Compound  Space group  System  Method  Remark  Result
diffusion of the pair of substitutional Mn and a vacancy on Al sites along the Σ3 (111)[1-10] symmetric tilt grain boundary in CsCl-type RhAl  -  -  DFT (PBEsol)  not checked against measurements  ΔEm ([1-10]) 2.60 eV; ΔEm ([11-2]) 2.60 eV; lowest activation energy for migration along the boundary minus that in the bulk -0.19 eV; migration barrier in the easiest direction minus the bulk's, plus the segregation energy -1.18 eV
diffusion of the pair of substitutional Cl and a vacancy on Si sites in bulk C11b WSi2  -  -  RPBE  not checked against measurements  diffusion barrier 1.36 eV
Al  Fm-3m  vacancy-mediated bismuth diffusion, on the Al sublattice, in a pair with one Al vacancy  PBEsol on r²SCAN geometries  not checked against measurements  migration barrier in all three dimensions 0.67 eV; highest transition-state energy among the impurity hops, referenced to the ground-state impurity–vacancy complex 0.24 eV; solute–vacancy binding enthalpy at 0 K (positive when the pair is bound) 0.45 eV
diffusion of the interstitial H along the (101) twin boundary in C54 TiSi2  -  with a the shortest axis and c the longest  DFT (PBEsol)  not checked against measurements  ΔEm ([010]) 0.50 eV; ΔEm ([-101]) 0.49 eV; lowest activation energy for migration along the boundary minus that in the bulk 0.05 eV; migration barrier in the easiest direction minus the bulk's, plus the segregation energy 0.10 eV
diffusion of the pair of substitutional Cl and a vacancy on Sc sites along the Σ5 (210)[001] symmetric tilt grain boundary in L12 Al3Sc  -  -  r2SCAN meta-GGA  not checked against measurements; a path might leave an antisite behind; a lower path may exist  ΔEm ([001]) 1.97 eV
Ni2Si  Pnma  Li migration by the vacancy mechanism, on Ni's site, paired with a vacancy of Ni, axes b < a < c  PBEsol on r²SCAN geometries  not checked against measurements; activation energies built on it missed their lab check  migration barrier Em (∥ [010]) 1.43 eV; upper estimate of the hopping barrier for two-dimensional migration within the (001) plane 1.47 eV; upper bound on the migration barrier for three-dimensional diffusion 1.55 eV; highest transition-state energy among the impurity hops, referenced to the ground-state impurity–vacancy complex 1.37 eV
MoSi2  I4/mmm  diffusion of interstitial rhodium  RPBE on r²SCAN geometries  not checked against measurements  migration barrier within the (001) plane 2.92 eV; upper bound on the migration barrier for three-dimensional diffusion 3.39 eV
Ti2CN  I41/amd  Sb migration by the interstitial mechanism, an ordered alloy  PBEsol on r²SCAN geometries  not checked against measurements  migration barrier within the (001) plane 4.49 eV; upper bound on the migration barrier for three-dimensional diffusion 4.51 eV; transition-state solution energy of Sb, highest saddle, vs. elemental bulk Sb 15.96 eV; energy of the true interstitial relative to the lowest-energy configuration, in which it occupies a host site 3.41 eV; interstitial migration energy Em along a path that never takes a substitutional site 1.11 eV
WC  P-6m2  vacancy-mediated gallium diffusion, on the C sublattice, in a pair with one C vacancy  RPBE on r²SCAN geometries  not checked against measurements; activation energies built on it missed their lab check  migration barrier within the (001) plane 3.14 eV; upper bound on the migration barrier for three-dimensional diffusion 5.58 eV; highest transition-state energy among the impurity hops, referenced to the ground-state impurity–vacancy complex 1.96 eV
HfC  Fm-3m  Ir migration by the interstitial mechanism  optB86b-vdW on r²SCAN geometries  not checked against measurements  migration barrier in all three dimensions 1.81 eV; transition-state solution energy of Ir, highest saddle, vs. elemental bulk Ir 9.84 eV; energy of the true interstitial relative to the lowest-energy configuration, in which it occupies a host site 0.97 eV; interstitial migration energy Em along a path that never takes a substitutional site 0.84 eV
W  Pm-3n  vacancy-mediated yttrium diffusion, on the W sublattice, in a pair with one W vacancy  RPBE on r²SCAN geometries  not checked against measurements  migration barrier Em (∥ [010]) 4.08 eV; upper bound on the migration barrier for three-dimensional diffusion 4.69 eV; highest transition-state energy among the impurity hops, referenced to the ground-state impurity–vacancy complex 4.08 eV; solute–vacancy binding enthalpy at 0 K (positive when the pair is bound) 1.98 eV
Ni3Si  Pm-3m  vacancy-mediated vanadium diffusion, on the Ni sublattice, in a pair with one Ni vacancy  r2SCAN meta-GGA  not checked against measurements; an upper bound; activation energies built on it missed their lab check  migration barrier in all three dimensions 1.04 eV; highest transition-state energy among the impurity hops, referenced to the ground-state impurity–vacancy complex 0.68 eV
Pd2Si  P-62m  diffusion of interstitial germanium  RPBE on r²SCAN geometries  not checked against measurements  migration barrier Em (∥ [001]) 2.89 eV; upper bound on the migration barrier for three-dimensional diffusion 3.42 eV; transition-state solution energy of Ge, highest saddle, vs. elemental bulk Ge 3.12 eV
RhSi  Pnma  Zn migration by the vacancy mechanism, on Si's site, paired with a vacancy of Si, axes b < a < c  r2SCAN meta-GGA  not checked against measurements; activation energies built on it missed their lab check  migration barrier Em (∥ [010]) 0.78 eV; upper bound on the migration barrier for three-dimensional diffusion 1.72 eV; highest transition-state energy among the impurity hops, referenced to the ground-state impurity–vacancy complex 0.64 eV
diffusion of the pair of substitutional Nb and a vacancy on Al sites along the Σ3 (112)[1-10] symmetric tilt grain boundary in CsCl-type IrAl  -  -  DFT (PBEsol)  not checked against measurements  ΔEm ([11-1]) 4.02 eV
Ti  P63/mmc  Sc migration by the vacancy mechanism, on Ti's site, paired with a vacancy of Ti  optB86b-vdW on r²SCAN geometries  not checked against measurements; a structure wasn't relaxed in its final electronic state  migration barrier in all three dimensions 0.57 eV; highest transition-state energy among the impurity hops, referenced to the ground-state impurity–vacancy complex 0.24 eV; solute–vacancy binding enthalpy at 0 K (positive when the pair is bound) 0.15 eV